{"formula": "a free-standing (111) film of 8 cation layers cut from monoclinic (P21/c) Hf0.5Zr0.5O2", "case": "Hf and Zr in alternate planes, in-plane lattice relaxed, with areas as cut, bare", "xc": "r2SCAN on r2SCAN+rVV10 geometries", "remark": "not checked against measurements", "surface energy (mean of both faces) [J/m2]": 1.38, "energy relative to the bulk monoclinic (P21/c) phase [meV per cation]": 264.4, "magnitude of the difference between its faces' vacuum levels [eV]": 0.03}
{"formula": "freestanding HfO2 membrane with (010) faces and 6 cation layers, derived from the monoclinic P21/c polymorph", "case": "clean slab with optimized in-plane lattice vectors, areas as cleaved", "xc": "HSE06 on r2SCAN+rVV10 geometries", "remark": "not checked against measurements", "surface energy (mean of both faces) [J/m2]": 1.38, "energy relative to the bulk monoclinic (P21/c) phase [meV per cation]": 378.9, "magnitude of the difference between its faces' vacuum levels [eV]": 0.00}
{"formula": "free-standing (100) slab of tetragonal (P42/nmc) ZrO2 with 7 cation layers", "case": "Miller indices referred to a 3.6 × 3.6 × 5.2 Å cell, clean surface", "xc": "one-shot HSE06 on r2SCAN+rVV10 orbitals and geometries", "remark": "not checked against measurements", "surface energy (mean of both faces) [J/m2]": 1.39, "energy relative to the bulk monoclinic (P21/c) phase [meV per cation]": 559.5, "energy of the crystal that it was cut from relative to the bulk monoclinic (P21/c) phase [meV per cation]": 96.6}